Al3NaP2Se2 (P-4m2, #115) by r2SCAN → high-frequency dielectric constant ε∞ (r2SCAN) 5.39
Al3V(OH)12 (P1) by r2SCAN+rVV10 (remark: the magnetic order is undecided) → maximum magnetic moment on an individual atom 1.54 Bohr magnetons, μ0M 0.12 T, energy by which FM order is favored over the best competing order 0.0 meV per magnetic atom
BBrCaF4 (R3m, #160) by HSE06 → calculated VBM–CBM gap 6.33 eV
ClRb5S2 (P21/c, #14) by r2SCAN → high-frequency dielectric constant ε∞ (r2SCAN) 2.99
GeO6Sr2Zr (Fm-3m, #225) by r2SCAN → mass density 5.81 g/cm^3, decomposition energy ΔEd (compound minus competing phases) 5 meV/atom, cohesion energy 6.07 eV atom⁻¹
FNO2Si2 (Cc, #9) by optB86b-vdW → exfoliation energy 14.5 meV Å⁻²
BaF6Pb (R-3, #148) by r2SCAN+rVV10 → formation energy per atom -3.01 eV atom⁻¹
AgPd2SnSe4 (R-3m) by r2SCAN → shear modulus G 23 GPa, Young's modulus E 63 GPa
AsLa5Sb3 (P63/mcm, #193) by r2SCAN → decomposition energy ΔEd (compound minus competing phases) 36 meV/atom, Fermi-level density of states 0.60 per eV per atom
MgSO4 (P-43m) by HSE06 → calculated smallest valence-to-conduction band separation at the same k-point 7.89 eV, mass density 3.13 g/cm^3 [expt.: MgSO4 (orthorhombic): density 2.93 g/cm³]
CoF6Pd2 (P42/mnm, #136) by r2SCAN+U → mass density 5.37 g/cm^3, decomposition energy ΔEd (compound minus competing phases) 11 meV/atom
Fe2VO4 (Imma) by r2SCAN → magnetic moment per atom 0.29 μB/atom [expt.: Fe2VO4 (spinel, Fd-3m): saturation moment per atom 0.103 μB (4.2 K)]